DFT results

amorphous HfO2 with 6.7 OH per nm², then with OH replaced by Cl at 5.0 per nm², recoil ejection of Cl from the surface, momentum imparted along the outward normal to Cl lying 2.01 Å below the uppermost atom and held to the surface by 3 Cl-Hf bonds, 1.19 nm² surface cell at 0 K
functional: HSE06 on r2SCAN geometries
remark: not checked against measurements; a learned potential made the glass
frozen-atom removal energy (to take neutral Cl far away with every atom frozen): 5.50 eV